Calculated properties

rev-vdW-DF2 run on reaction Mo(N(CH3)2)4* → Mo(CH3NCH2)(N(CH3)2)3* + H* on Mo(110) finished: C-H distance in the transition state (breaking bond) = 1.51 Å, magnitude of the transition state's imaginary frequency (rigid slab) = 1071 cm-1, net Bader charge on the adsorbate in the transition state = -0.82 e, zero-point correction to the forward barrier = -0.15 eV
rev-vdW-DF2 run on inward fluorine diffusion at CoSi2(111) (Si-terminated), F_ads → F_sub for the weakest-bound of 2 adatoms per cell (4.0 atoms nm⁻²), minimum-energy sites, subsurface site taken within the first 2.58 Å, coadsorbates staying on the surface (remark: not checked against measurements; the thin clean slab is slightly more stable with its upper planes slid) finished: overall barrier (without zero-point energy) = 4.28 eV, zero-point correction to the barrier = -0.02 eV, rate prefactor (300 °C) = 1.3e+12 s⁻¹
PBE0-D3(BJ)//ωB97X-D3(BJ) run on electron-impact production of Br⁺ from gaseous TeBr with neutral Te and 2 free electrons in the final state (remark: not checked against measurements) finished: thermochemical threshold energy at 0 K = 14.08 eV
optB88-vdW//rev-vdW-DF2 run on SiBr2I/Mo3Si(110) (Si-terminated) (remark: the same calculation in rev-vdW-DF2 missed its lab check) finished: formation energy (against HBr(g), SiH4(g), HI(g) and H2(g)) = -4.25 eV